Calculated properties

1. monoclinic SrMnHf2S6 (C2/m): r2SCAN largest local moment 4.36 μB, Js 0.00 T, E(lowest non-FM order) − E(FM) -1 meV per magnetic atom